aqueous-phase [Co(C2H7NO)2(H2O)2]3+, octahedral, singlet, ligand bound by 2 alcohol OH and 2 amine N, protonated at coordinated alcohol O ×2; ligand, in any protonation state: ethanolamine
functional: B3LYP-D4/C-PCM with no outer waters
shortest bond length from Co to the ligand's alcohol OH: 1.920 Å
longest bond length from Co to the ligand's alcohol OH: 1.952 Å
bond length from Co to the ligand's amine N: 1.928 Å
shortest bond length from Co to water: 1.927 Å
longest bond length from Co to water: 1.967 Å